Task: estimate the r2SCAN with the coupling to phonons result for BaAg4Ge2 [R-3m] (spin-orbit: if heavy).
Answer: r2SCAN electronic specific heat coefficient γ, including any spin-orbit correction 11.85 mJ/(mol K²)

Task: estimate the r2SCAN with the coupling to phonons result for In3S2 [R-3m] (spin-orbit: if heavy).
Answer: r2SCAN electronic specific heat coefficient γ, including any spin-orbit correction 2.97 mJ/(mol K²)

Q: What does r2SCAN with the coupling to phonons give for Ca3PdSi3 [Cmcm]?
A: The r2SCAN electronic specific heat coefficient γ, including any spin-orbit correction is 6.98 mJ/(mol K²).

Q: What does Eliashberg theory (on r2SCAN's linear response, with PBEsol's spin-orbit correction) give for BaPd3Sn [Imma]?
A: The r2SCAN electronic specific heat coefficient γ, including any spin-orbit correction is 6.59 mJ/(mol K²), the anisotropic Migdal–Eliashberg critical temperature Tc (r²SCAN, SOC-corrected where applicable) is 0.0 K, the electron-phonon coupling strength is 0.32, the superconducting critical temperature Tc from the isotropic Eliashberg equations is 0.0 K, the λ × mean-squared phonon energy from r2SCAN (SOC correction included, if any) is 44 meV² and the ω_log (r2SCAN, with any SOC correction) is 9.3 meV.

Q: What does r2SCAN with the coupling to phonons give for Li3TiIn4 [P4/mmm]?
A: The r2SCAN electronic specific heat coefficient γ, including any spin-orbit correction is 12.55 mJ/(mol K²).

Q: What does Eliashberg theory (on r2SCAN's linear response, with PBEsol's spin-orbit correction) give for Ta2Nb3Mo2 [R-3m]?
A: The r2SCAN electronic specific heat coefficient γ, including any spin-orbit correction is 27.19 mJ/(mol K²), the anisotropic Migdal–Eliashberg critical temperature Tc (r²SCAN, SOC-corrected where applicable) is 4.2 K, the electron-phonon coupling strength is 0.66, the superconducting critical temperature Tc from the isotropic Eliashberg equations is 3.9 K, the relative spread of the superconducting gap over the Fermi surface (r2SCAN, with any SOC correction) is 39 % and the clean-limit London penetration depth (r2SCAN, with any spin-orbit correction) is 42 nm.

Q: What does Eliashberg theory (on r2SCAN's linear response, with PBEsol's spin-orbit correction) give for Hf3InN [Cmcm]?
A: The r2SCAN electronic specific heat coefficient γ, including any spin-orbit correction is 6.74 mJ/(mol K²), the anisotropic Migdal–Eliashberg critical temperature Tc (r²SCAN, SOC-corrected where applicable) is 0.1 K, the electron-phonon coupling strength is 0.36, the r2SCAN-based isotropic Migdal–Eliashberg critical temperature corrected for spin-orbit interaction where applicable is 0.1 K, the clean-limit London penetration depth (r2SCAN, with any spin-orbit correction) is 62 nm and the r2SCAN superconducting coherence length in the clean limit, including any spin-orbit correction is 4158 nm.

Q: What does r2SCAN with the coupling to phonons give for LaRh3P [P4mm] (spin-orbit: if heavy)?
A: The r2SCAN electronic specific heat coefficient γ, including any spin-orbit correction is 9.13 mJ/(mol K²).

Task: estimate the r2SCAN with the coupling to phonons result for Zr2Al3 [Fdd2].
Answer: r2SCAN electronic specific heat coefficient γ, including any spin-orbit correction 7.61 mJ/(mol K²)

Q: What does r2SCAN with the coupling to phonons give for Sc4ZnS2 [Cmcm]?
A: The r2SCAN electronic specific heat coefficient γ, including any spin-orbit correction is 19.66 mJ/(mol K²).

Task: estimate the r2SCAN with the coupling to phonons result for CaCu6In6 [Immm].
Answer: r2SCAN electronic specific heat coefficient γ, including any spin-orbit correction 11.96 mJ/(mol K²)

Q: What does r2SCAN with the coupling to phonons give for Y8InSe4 [I4/m]?
A: The r2SCAN electronic specific heat coefficient γ, including any spin-orbit correction is 19.60 mJ/(mol K²).

Task: estimate the Eliashberg theory (on r2SCAN's linear response, with PBEsol's spin-orbit correction) result for ThTaC2 [Pnma].
Answer: r2SCAN electronic specific heat coefficient γ, including any spin-orbit correction 4.58 mJ/(mol K²), anisotropic Migdal–Eliashberg critical temperature Tc (r²SCAN, SOC-corrected where applicable) 2.0 K, electron-phonon coupling strength 0.50, superconducting critical temperature Tc from the isotropic Eliashberg equations 2.0 K, clean-limit London penetration depth (r2SCAN, with any spin-orbit correction) 88 nm and r2SCAN superconducting coherence length in the clean limit, including any spin-orbit correction 168 nm

Task: estimate the r2SCAN with the coupling to phonons result for Sc2BeSi3 [Fmmm].
Answer: r2SCAN electronic specific heat coefficient γ, including any spin-orbit correction 2.44 mJ/(mol K²)

Q: What does Eliashberg theory (on r2SCAN's linear response, with PBEsol's spin-orbit correction) give for TaW [Cmmm]?
A: The r2SCAN electronic specific heat coefficient γ, including any spin-orbit correction is 5.39 mJ/(mol K²), the anisotropic Migdal–Eliashberg critical temperature Tc (r²SCAN, SOC-corrected where applicable) is 0.7 K, the r2SCAN electron-phonon coupling constant λ including any spin-orbit correction is 0.44, the r2SCAN-based isotropic Migdal–Eliashberg critical temperature corrected for spin-orbit interaction where applicable is 0.5 K, the clean-limit London penetration depth (r2SCAN, with any spin-orbit correction) is 32 nm and the r2SCAN superconducting coherence length in the clean limit, including any spin-orbit correction is 1198 nm.

Task: estimate the r2SCAN with the coupling to phonons result for KSc3Se4 [P6_3/mmc].
Answer: r2SCAN electronic specific heat coefficient γ, including any spin-orbit correction 14.87 mJ/(mol K²)

Task: estimate the Eliashberg theory (on r2SCAN's linear response, with PBEsol's spin-orbit correction) result for Ta3Nb2 [I4/mmm].
Answer: r2SCAN electronic specific heat coefficient γ, including any spin-orbit correction 33.23 mJ/(mol K²), anisotropic Migdal–Eliashberg critical temperature Tc (r²SCAN, SOC-corrected where applicable) 11.6 K, electron-phonon coupling strength 1.16, superconducting critical temperature Tc from the isotropic Eliashberg equations 11.4 K, relative spread of the superconducting gap over the Fermi surface (r2SCAN, with any SOC correction) 21 % and clean-limit London penetration depth 37 nm
In the lab, Nb0.4Ta0.6 (alloy, Im-3m) shows a superconducting temperature of 5.31 K.

Task: estimate the Eliashberg theory (on r2SCAN's linear response, with PBEsol's spin-orbit correction) result for HfTiSi4 [Amm2].
Answer: r2SCAN electronic specific heat coefficient γ, including any spin-orbit correction 3.00 mJ/(mol K²), anisotropic Migdal–Eliashberg critical temperature Tc (r²SCAN, SOC-corrected where applicable) 0.0 K, electron-phonon coupling strength 0.17, superconducting critical temperature Tc from the isotropic Eliashberg equations 0.0 K, λ × mean-squared phonon energy from r2SCAN (SOC correction included, if any) 194 meV² and ω_log (r2SCAN, with any SOC correction) 28.8 meV

Task: estimate the Eliashberg theory (on r2SCAN's linear response, with PBEsol's spin-orbit correction) result for TaNb2B2 [P4/mbm].
Answer: r2SCAN electronic specific heat coefficient γ, including any spin-orbit correction 3.87 mJ/(mol K²), anisotropic Migdal–Eliashberg critical temperature Tc (r²SCAN, SOC-corrected where applicable) 0.0 K, electron-phonon coupling strength 0.21, superconducting critical temperature Tc from the isotropic Eliashberg equations 0.0 K, λ × mean-squared phonon energy from r2SCAN (SOC correction included, if any) 310 meV² and ω_log (r2SCAN, with any SOC correction) 30.9 meV

Q: What does r2SCAN with the coupling to phonons give for Ba3ZnGa [Cmcm]?
A: The r2SCAN electronic specific heat coefficient γ, including any spin-orbit correction is 9.73 mJ/(mol K²).

Q: What does r2SCAN with the coupling to phonons give for Nb2NiSi2 [C2/m] (spin-orbit: if heavy)?
A: The r2SCAN electronic specific heat coefficient γ, including any spin-orbit correction is 1.90 mJ/(mol K²).

Task: estimate the r2SCAN with the coupling to phonons result for Y5AsS4 [I4/m].
Answer: r2SCAN electronic specific heat coefficient γ, including any spin-orbit correction 14.73 mJ/(mol K²)

Task: estimate the Eliashberg theory (on r2SCAN's linear response, with PBEsol's spin-orbit correction) result for CaTaN2 [R-3m].
Answer: r2SCAN electronic specific heat coefficient γ, including any spin-orbit correction 6.50 mJ/(mol K²), anisotropic Migdal–Eliashberg critical temperature Tc (r²SCAN, SOC-corrected where applicable) 16.7 K, electron-phonon coupling strength 1.25, r2SCAN-based isotropic Migdal–Eliashberg critical temperature corrected for spin-orbit interaction where applicable 16.4 K, relative spread of the superconducting gap over the Fermi surface (r2SCAN, with any SOC correction) 26 % and clean-limit London penetration depth (r2SCAN, with any spin-orbit correction) 56 nm

Task: estimate the r2SCAN with the coupling to phonons result for ZrNb2C3 [P-3m1] (spin-orbit: if heavy).
Answer: r2SCAN electronic specific heat coefficient γ, including any spin-orbit correction 6.63 mJ/(mol K²)

Q: What does r2SCAN with the coupling to phonons give for BaSrZn [P4/nmm]?
A: The r2SCAN electronic specific heat coefficient γ, including any spin-orbit correction is 8.87 mJ/(mol K²).

Task: estimate the r2SCAN with the coupling to phonons result for Y2Cu2Si3 [Cmcm].
Answer: r2SCAN electronic specific heat coefficient γ, including any spin-orbit correction 4.37 mJ/(mol K²)

Q: What does Eliashberg theory (on r2SCAN's linear response, with PBEsol's spin-orbit correction) give for La2Pt8As [Amm2]?
A: The r2SCAN electronic specific heat coefficient γ, including any spin-orbit correction is 13.85 mJ/(mol K²), the anisotropic Migdal–Eliashberg critical temperature Tc (r²SCAN, SOC-corrected where applicable) is 0.0 K, the r2SCAN electron-phonon coupling constant λ including any spin-orbit correction is 0.30, the r2SCAN-based isotropic Migdal–Eliashberg critical temperature corrected for spin-orbit interaction where applicable is 0.0 K, the product λ⟨ω²⟩ of EPC constant and mean square phonon frequency is 48.5 meV² and the ω_log (r2SCAN, with any SOC correction) is 10.4 meV.

Task: estimate the r2SCAN with the coupling to phonons result for Sc3CuGa2 [P-3m1].
Answer: r2SCAN electronic specific heat coefficient γ, including any spin-orbit correction 9.95 mJ/(mol K²)

Task: estimate the r2SCAN with the coupling to phonons result for Y4N3 [R-3m].
Answer: r2SCAN electronic specific heat coefficient γ, including any spin-orbit correction 4.18 mJ/(mol K²)

Q: What does Eliashberg theory (on r2SCAN's linear response, with PBEsol's spin-orbit correction) give for YPt2In [P63/mmc]?
A: The r2SCAN electronic specific heat coefficient γ, including any spin-orbit correction is 8.63 mJ/(mol K²), the anisotropic Migdal–Eliashberg critical temperature Tc (r²SCAN, SOC-corrected where applicable) is 0.6 K, the electron-phonon coupling strength is 0.47, the superconducting critical temperature Tc from the isotropic Eliashberg equations is 0.6 K, the clean-limit London penetration depth (r2SCAN, with any spin-orbit correction) is 54 nm and the r2SCAN superconducting coherence length in the clean limit, including any spin-orbit correction is 829 nm.

Q: What does Eliashberg theory (on r2SCAN's linear response, with PBEsol's spin-orbit correction) give for Ti2WGa [P4/mmm]?
A: The r2SCAN electronic specific heat coefficient γ, including any spin-orbit correction is 7.44 mJ/(mol K²), the anisotropic Migdal–Eliashberg critical temperature Tc (r²SCAN, SOC-corrected where applicable) is 0.4 K, the r2SCAN electron-phonon coupling constant λ including any spin-orbit correction is 0.39, the r2SCAN-based isotropic Migdal–Eliashberg critical temperature corrected for spin-orbit interaction where applicable is 0.3 K, the clean-limit London penetration depth (r2SCAN, with any spin-orbit correction) is 56 nm and the r2SCAN superconducting coherence length in the clean limit, including any spin-orbit correction is 1598 nm.

Task: estimate the Eliashberg theory (on r2SCAN's linear response, with PBEsol's spin-orbit correction) result for Hf2ZrN [Cmmm].
Answer: r2SCAN electronic specific heat coefficient γ, including any spin-orbit correction 4.78 mJ/(mol K²), anisotropic Migdal–Eliashberg critical temperature Tc (r²SCAN, SOC-corrected where applicable) 0.0 K, electron-phonon coupling strength 0.30, superconducting critical temperature Tc from the isotropic Eliashberg equations 0.0 K, λ × mean-squared phonon energy from r2SCAN (SOC correction included, if any) 266 meV² and ω_log (r2SCAN, with any SOC correction) 20.5 meV